* Cu₃In₃Ni₂Pd₄(116) slab [I4/mmm]: RPBE *CO adsorption energy ΔE from RPBE -1.53 eV
* Ni2Te [P4/nmm], (001) surface: RPBE *CO adsorption energy ΔE from RPBE -1.18 eV